- intermetallic SrCaIrAl (R3m): r²SCAN+rVV10 avg. Bader vol. (Sr) 29.8 Å^3, avg. Bader vol. (Ca) 30.3 Å^3, avg. Bader vol. (Ir) 48.4 Å^3, avg. Bader vol. (Al) 12.8 Å^3
- uranium chromium antimonide (U3CrSb5) (P63/mcm): DFT (r2SCAN) 6d-projected electron count per U site in the occupied bands 2.6, 5f-projected electron count per U site in the occupied bands 3.1, DOS-weighted average of E − E_F over occupied U 5f states -0.74 eV, 3d-projected electron count per Cr site in the occupied bands 5.0, DOS-weighted average of E − E_F over occupied Cr 3d states -1.97 eV, 5s-projected electron count per Sb site in the occupied bands 1.5
- C8H20BiCuI5N (P-1): r²SCAN+rVV10 shifted to the HSE06 gap n_∞ 2.02, ε_inf 4.09, RI at 589 nm 2.13, birefringence in the long-wavelength limit 0.069, birefringence at 589 nm 0.106, Abbe coefficient 12
- intermetallic Sr2Ag4InBi3 (P-4m2): r²SCAN+rVV10 Drude plasma energy ħΩ_p 3.46 eV, rms band velocity at the Fermi level 6.89 ×10⁵ m/s, product of resistivity and mean free path 29.5 ×10⁻¹⁶ Ω m², ω_p,min 1.63 eV, ω_p,max 4.08 eV, resistivity–mean free path product along the best axis 21.6 ×10⁻¹⁶ Ω m²
- intermetallic Rh4AgZn5 (P4/mmm): DFT (r2SCAN) ε_2 at 3 eV excluding the intraband (Drude) term 10, ε_2 at 5 eV excluding the intraband (Drude) term 6.5
- chromium palladium arsenide (CrPdAs) (P-62m): DFT (r2SCAN) μ_0M 0.79 T, spin polarisation P(E_F) 49 %
- Ti2Ge (Pnma): DFT (r2SCAN) V/N 15.9 Å³/atom
- intermetallic La2IrIn8 (P4/mmm): DFT (r2SCAN) calculated band-gap energy (incl. SOC) 0.00 eV